SbTe5 (space group P2/m) | r2SCAN+rVV10 | V/N: 31.7 A^3/atom
Hf4MnOs2Ir (space group P4/mmm) | r2SCAN | magnetic moment: 0.00 μB per atom